Simulation summary

When a w-AlN(0001) parallel-plate capacitor (CoAl(110) plates, shorted, V = 0) (8 cation planes thick, CsCl-type CoAl strained to fit the film, abrupt single-domain model) is calculated with LDA on r2SCAN+rVV10 geometries (remark: the same calculation in HSE06 missed its lab check), the electron SBH at the interface on the tail side of the polarization vector is 2.18 eV, the n-type Schottky barrier with polarisation pointing towards the interface is 2.62 eV, the depth of the valence-band maximum below the electrode Fermi level (P away from the interface) is 2.16 eV and the Schottky barrier for holes ΦBp (P toward the contact) is 1.72 eV. We ran r2SCAN+rVV10 on a shorted capacitor of polar (Pca21) Hf0.5Zr0.5O2 (001) between Ti-ended TiN(111) electrodes (8 cation planes thick, ordered alloy, rock-salt TiN strained to fit the film, abrupt single-domain model, polarization counted from cubic fluorite, with 1/2 F added for each outermost cation at its top interface, polarized toward the top interface) (remark: the same calculation in HSE06 missed its lab check; sensitive to spin) and found that its electron SBH at the interface on the tail side of the polarization vector is 0.95 eV, its n-type Schottky barrier with polarisation pointing towards the interface is 0.75 eV, its depth of the valence-band maximum below the electrode Fermi level (P away from the interface) is 3.67 eV and its Schottky barrier for holes ΦBp (P toward the contact) is 3.87 eV. We ran r2SCAN+rVV10 on a shorted capacitor of polar (Pca21) Hf0.5Zr0.5O2 (111) between Ru(0001) electrodes (6 cation planes thick, ordered alloy, hcp Ru strained to fit the film, abrupt single-domain model, polarization counted from cubic fluorite, with 1/2 O added for each outermost cation at its top interface, polarized toward the top interface) (remark: the same calculation in HSE06 missed its lab check) and found that its electron SBH at the interface on the tail side of the polarization vector is 1.90 eV, its n-type Schottky barrier with polarisation pointing towards the interface is 2.44 eV, its depth of the valence-band maximum below the electrode Fermi level (P away from the interface) is 2.70 eV and its Schottky barrier for holes ΦBp (P toward the contact) is 2.16 eV. We ran PBEsol on r2SCAN+rVV10 geometries on a shorted capacitor of wurtzite Al0.67Sc0.33N (0001) between Mo(110) electrodes (8 cation planes thick, ordered alloy with zigzag chains of the rarer cation, bcc Mo strained to fit the film, abrupt single-domain model) (remark: the same calculation in HSE06 missed its lab check) and found that its electron SBH at the interface on the tail side of the polarization vector is 0.82 eV, its n-type Schottky barrier with polarisation pointing towards the interface is 1.17 eV, its depth of the valence-band maximum below the electrode Fermi level (P away from the interface) is 2.03 eV and its Schottky barrier for holes ΦBp (P toward the contact) is 1.69 eV. When tetragonal-phase (P4mm) PbTiO₃(001) with SrO-terminated SrRuO₃(001) top and bottom contacts shorted together (17 cation planes thick, ending in TiO2, cubic perovskite SrRuO3 strained to fit the film, abrupt single-domain model) is calculated with TASK on r2SCAN+rVV10 geometries (remark: the same calculation in HSE06 missed its lab check; sensitive to spin; carriers spilled into the film in r2SCAN+rVV10, so barriers and fields reflect a pinned band edge, not the interface), the electron SBH at the interface on the tail side of the polarization vector is 1.71 eV, the n-type Schottky barrier with polarisation pointing towards the interface is 0.09 eV, the depth of the valence-band maximum below the electrode Fermi level (P away from the interface) is 0.73 eV and the Schottky barrier for holes ΦBp (P toward the contact) is 2.35 eV. We ran HSE06 band edges on the r2SCAN+rVV10 line-up on a shorted capacitor of wurtzite AlN (0001) between LaO-ended LaNiO3(001) electrodes (8 cation planes thick, cubic perovskite LaNiO3 strained to fit the film, abrupt single-domain model) (remark: this method missed its lab check; an electrode reconstructed; a band edge is near the Fermi level in r2SCAN+rVV10, so carriers may spill into the film) and found that its electron SBH at the interface on the tail side of the polarization vector is 4.68 eV, its n-type Schottky barrier with polarisation pointing towards the interface is 0.27 eV, its depth of the valence-band maximum below the electrode Fermi level (P away from the interface) is 0.83 eV and its Schottky barrier for holes ΦBp (P toward the contact) is 5.24 eV. When the VN/o-ZrO₂/VN stack in short circuit ((001)-oriented Pca2_1 film, N-terminated (111) electrodes) (8 cation planes thick, rock-salt VN strained to fit the film, abrupt single-domain model, polarization counted from cubic fluorite) is calculated with r2SCAN+rVV10 (remark: the same calculation in HSE06 missed its lab check; the electrode is strained by up to 5.0%; an electrode reconstructed), the electron SBH at the interface on the tail side of the polarization vector is 2.05 eV, the n-type Schottky barrier with polarisation pointing towards the interface is 2.54 eV, the depth of the valence-band maximum below the electrode Fermi level (P away from the interface) is 2.40 eV and the Schottky barrier for holes ΦBp (P toward the contact) is 1.90 eV. We ran spin-polarized r2SCAN+rVV10 on geometries relaxed without spin on tetragonal (P4mm) BaTiO₃(001) sandwiched between short-circuited Al(001) electrodes (16 cation planes thick, ending in TiO2 below and BaO above, fcc Al strained to fit the film, abrupt single-domain model, polarized toward the top interface, polarity named as it started) (remark: the same calculation in HSE06 missed its lab check; the film lost most of its polarization as it relaxed; an electrode reconstructed; carriers spilled into the film in r2SCAN+rVV10, so barriers and fields reflect a pinned band edge, not the interface; rough, as the potential in the film isn't linear) and found that its electron SBH at the interface on the tail side of the polarization vector is -0.19 eV, its n-type Schottky barrier with polarisation pointing towards the interface is -0.55 eV, its depth of the valence-band maximum below the electrode Fermi level (P away from the interface) is 2.34 eV and its Schottky barrier for holes ΦBp (P toward the contact) is 2.70 eV. When a short-circuited Pt(111)/wurtzite Zn₀.₆₇Mg₀.₃₃O(0001)/Pt(111) capacitor (8 cation planes thick, ordered alloy with zigzag chains of the rarer cation, fcc Pt strained to fit the film, abrupt single-domain model) is calculated with PBEsol on r2SCAN+rVV10 geometries (remark: the same calculation in HSE06 missed its lab check; a band edge may be pinned at the Fermi level), the electron SBH at the interface on the tail side of the polarization vector is 0.12 eV, the n-type Schottky barrier with polarisation pointing towards the interface is 0.68 eV, the depth of the valence-band maximum below the electrode Fermi level (P away from the interface) is 1.50 eV and the Schottky barrier for holes ΦBp (P toward the contact) is 0.93 eV. We ran PBEsol in Quantum ESPRESSO on r2SCAN+rVV10 geometries on a wurtzite-type Al₀.₆₇Sc₀.₃₃N(0001) capacitor with C-terminated TiC(111) electrodes at zero bias (8 cation planes thick, ordered alloy with zigzag chains of the rarer cation, rock-salt TiC strained to fit the film, single domain) (remark: the same calculation in HSE06 missed its lab check; the electrode is strained by up to 7.1%; an electrode reconstructed; an interface reacted; a band edge is near the Fermi level in r2SCAN+rVV10, so carriers may spill into the film) and found that its electron SBH at the interface on the tail side of the polarization vector is 2.49 eV, its n-type Schottky barrier with polarisation pointing towards the interface is 1.13 eV, its depth of the valence-band maximum below the electrode Fermi level (P away from the interface) is -0.07 eV and its Schottky barrier for holes ΦBp (P toward the contact) is 1.30 eV. We ran LDA on r2SCAN+rVV10 geometries on tetragonal-phase (P4mm) PbZr₀.₅Ti₀.₅O₃(001) with SrO-terminated SrIrO₃(001) top and bottom contacts shorted together (17 cation planes thick, ending in (Zr,Ti)O2, ordered alloy, cubic perovskite SrIrO3 strained to fit the film, abrupt single-domain model) (remark: the same calculation in HSE06 missed its lab check; sensitive to spin; a band edge is near the Fermi level in r2SCAN+rVV10, so carriers may spill into the film) and found that its electron SBH at the interface on the tail side of the polarization vector is 1.84 eV, its n-type Schottky barrier with polarisation pointing towards the interface is -0.08 eV, its depth of the valence-band maximum below the electrode Fermi level (P away from the interface) is 0.54 eV and its Schottky barrier for holes ΦBp (P toward the contact) is 2.45 eV. When a wurtzite-type Zn₀.₆₇Mg₀.₃₃O(0001) capacitor with Ti-terminated TiN(111) electrodes at zero bias (8 cation planes thick, ordered alloy with zigzag chains of the rarer cation, rock-salt TiN strained to fit the film, single domain) is calculated with RPBE on r2SCAN+rVV10 geometries (remark: the same calculation in HSE06 missed its lab check; the electrode is strained by up to 6.1%; an interface reacted; carriers spilled into the film in r2SCAN+rVV10, so barriers and fields reflect a pinned band edge, not the interface), the electron SBH at the interface on the tail side of the polarization vector is -1.16 eV, the n-type Schottky barrier with polarisation pointing towards the interface is 0.23 eV, the depth of the valence-band maximum below the electrode Fermi level (P away from the interface) is 2.97 eV and the Schottky barrier for holes ΦBp (P toward the contact) is 1.57 eV. When a shorted Hf₀.₅Zr₀.₅O₂-based FeCAP (Pca21 phase, (001) orientation) with WSi₂(001) electrodes terminated by silicon (8 cation planes thick, ordered alloy, tetragonal WSi2 strained to fit the film, abrupt single-domain model, polarization counted from cubic fluorite) is calculated with TASK on r2SCAN+rVV10 geometries (remark: the same calculation in HSE06 missed its lab check), the electron SBH at the interface on the tail side of the polarization vector is 1.87 eV, the n-type Schottky barrier with polarisation pointing towards the interface is 2.59 eV, the depth of the valence-band maximum below the electrode Fermi level (P away from the interface) is 3.49 eV and the Schottky barrier for holes ΦBp (P toward the contact) is 2.77 eV. We ran RPBE on r2SCAN+rVV10 geometries on a wurtzite-type AlN(0001) capacitor with Ni-terminated NiSi₂(001) electrodes at zero bias (8 cation planes thick, fluorite-type NiSi2 strained to fit the film, abrupt single-domain model) (remark: the same calculation in HSE06 missed its lab check; an electrode reconstructed) and found that its electron SBH at the interface on the tail side of the polarization vector is 2.52 eV, its n-type Schottky barrier with polarisation pointing towards the interface is 1.84 eV, its depth of the valence-band maximum below the electrode Fermi level (P away from the interface) is 1.79 eV and its Schottky barrier for holes ΦBp (P toward the contact) is 2.48 eV. We ran RPBE on r2SCAN+rVV10 geometries on a wurtzite-type AlN(0001) capacitor with Al-terminated NiAl(001) electrodes at zero bias (8 cation planes thick, CsCl-type NiAl strained to fit the film, abrupt single-domain model) (remark: the same calculation in HSE06 missed its lab check; the electrode is strained by up to 6.0%) and found that its electron SBH at the interface on the tail side of the polarization vector is 1.54 eV, its n-type Schottky barrier with polarisation pointing towards the interface is 2.42 eV, its depth of the valence-band maximum below the electrode Fermi level (P away from the interface) is 2.82 eV and its Schottky barrier for holes ΦBp (P toward the contact) is 1.95 eV. When a Pca21 Hf₀.₅Zr₀.₅O₂(001) capacitor with NiO₂-terminated LaNiO₃(001) electrodes under short-circuit boundary conditions (8 cation planes thick, ordered alloy, cubic perovskite LaNiO3 strained to fit the film, abrupt single-domain model, polarization counted from cubic fluorite) is calculated with PBEsol with a finer k-mesh on r2SCAN+rVV10 geometries (remark: the same calculation in HSE06 missed its lab check; the electrode is strained by up to 6.2%; an electrode reconstructed; a band edge is near the Fermi level in r2SCAN+rVV10, so carriers may spill into the film), the electron SBH at the interface on the tail side of the polarization vector is 3.98 eV, the n-type Schottky barrier with polarisation pointing towards the interface is 3.75 eV, the depth of the valence-band maximum below the electrode Fermi level (P away from the interface) is 0.06 eV and the Schottky barrier for holes ΦBp (P toward the contact) is 0.29 eV.